PBEsol gives tetragonal SrMg2Rh2 (I4/mmm) an electronic DOS in a window of about ±0.4 eV centered on the Fermi energy of 0.562 states/eV per atom.
BEEF-vdW predicts that a 2D sheet of orthorhombic PbO (Pnma) (number of layers: 4) has a hole conductivity effective mass (directional harmonic mean) of 2.432 m0.